According to PBEsol, HfZrSi2C4 (P3m1) (+4.5% biaxial strain in the (0001) plane) has a V/N of 13.8 Å^3/atom.